Formula & Space group & System & Theory & Remark & Result \\
\hline
gaseous SiH2Br2 & - & name: dibromosilane & B2GP-PLYP-D3(BJ)//ωB97X-D3(BJ) & not checked against measurements & adiabatic electron affinity 0.65 eV; VDE (anion) 2.57 eV \\
Rh & Fm-3m & freestanding [111]-oriented nanowire, 0.8 nm in diameter,, 24 atoms per repeat & PBEsol on rescaled r²SCAN geometries & not checked against measurements & excess energy with respect to bulk at 0 K 1.283 eV per atom; effective surface energy γ_eff at 0 K (excess energy per nominal area) 3.02 J/m2 \\
lone Cr atom on a free-standing graphene sheet with a 555777-type double vacancy & - & - & rev-vdW-DF2 on r²SCAN+rVV10 geometries & not checked against measurements; assumes that the spin changes freely & activation energy for penetration of the sheet from the site where it lands 2.82 eV \\
diamond-cubic Ge & Fd-3m & point defect Au_{Ge}, charge -1, no free-carrier scattering & HSE06 (partly with r²SCAN force constants) + T-matrix and Boltzmann transport & the same calculation in r2SCAN missed its lab check on dopants that give free carriers; rough, as its electronic state depends on the k-points; the force constants are rough & number density of defects degrading the 300 K lattice thermal conductivity by 10% 1.8e+18 cm⁻³; number density of defects degrading the 300 K lattice thermal conductivity by 50% 4.1e+19 cm⁻³ \\
amorphous In-Ga-Zn oxide (In:Ga:Zn = 1:3:2) & - & O atom (bonded to 2 Ga and 1 Zn at 1.82 to 1.95 Å), defect-free, quenched sample 5 & r²SCAN with semicore states & such values missed their lab check; a learned potential made the glass & ¹⁷O NMR quadrupolar coupling parameter C_Q 4.71 MHz \\
gaseous MoF3Cl3⁺ & - & doublet, cation of: trichlorotrifluoromolybdenum & ωB97X-D3(BJ) & - & shortest Mo–F bond length (central atom to ligand) 1.785 Å; longest Mo–F distance from the central atom to a ligand 1.798 Å; shortest Mo–Cl bond length (central atom to ligand) 2.152 Å; longest Mo–Cl distance from the central atom to a ligand 2.427 Å; smallest Cl–Mo–Cl valence angle 64 degrees; largest Cl–Mo–Cl bond angle 159 degrees \\
amorphous In-Ga-Zn-O (In:Ga:Zn = 3:1:2) & - & Zn atom (bonded to 4 O at 1.95 to 2.01 Å), defect-free, quenched sample 5 & r²SCAN with semicore states & such values missed their lab check; a learned potential made the glass; the sign means little, as η is near 1 & ⁶⁷Zn NMR quadrupolar coupling parameter C_Q -12.9 MHz \\
layered hexagonal (held flat) AlN with Ca on 8.33% of the cation sites and Ta on 4.17% of the cation sites & - & stress-free, one quasi-random Al42Ca4Ta2N48 cell & DFT (LDA) & the same calculation in HSE06 missed its lab check & computed band gap (counting any defect levels) 1.71 eV \\
V_O near the a-SiO2/a-InGaZnO4 interface, model 2 & - & 6.6 Å into the amorphous InGaZnO4 from interface 1 & HISS & one site in one model; a metastable level in HSE06; the glass itself may hold the carrier; a nearby site is lower; a lower state of another sort isn't counted; a lower structure may be missing; the same calculation in HSE06 missed its lab check & thermodynamic transition level ε(+2/+1) relative to the valence band maximum of amorphous InGaZnO4 3.19 eV \\
CaNiN & P42/mmc & (101) top surface, current in that plane and perpendicular to [010], single crystal with fully diffuse surfaces & r²SCAN + a Boltzmann size-effect model & not checked against measurements; its bulk resistivity comes from a calculation that missed its lab check & 295 K resistivity of a 5 nm-thick film 371 uOhm cm; 295 K resistivity of a 10 nm-thick film 245 uOhm cm; 295 K resistivity of a 20 nm-thick film 173 uOhm cm \\
diamond cubic Si & Fd-3m & nearest-neighbor As_{Si}–Cl_{i} pair, charge 0, atom: Si with 1 Cl at 2.06 Å and 3 Si at 2.32 to 2.33 Å, 2.1 Å from the defect & r²SCAN ΔSCF & such values missed their lab check; one k-point can split like atoms by about 0.3 eV; the frozen core may make Si's shifts 10 to 20% too large & Si 2p XPS chemical shift relative to the defect-free host 0.39 eV; initial-state contribution to the Si 2p core-level shift relative to the perfect crystal 0.35 eV; final-state contribution to the Si 2p core-level shift relative to the perfect crystal 0.04 eV \\
WSi2 & I4/mmm & C11b structure, in compression along [001], other stresses relaxed & DFT-r2SCAN & - & Si–Si distance for the most elongated neighbor pair under 10% compressive strain 2.606 Å; Si–Si distance for the most elongated neighbor pair under 12% compressive strain 2.606 Å; Si–Si distance for the most elongated neighbor pair under 14% compressive strain 2.618 Å; Si–Si distance for the most elongated neighbor pair under 16% compressive strain 2.635 Å \\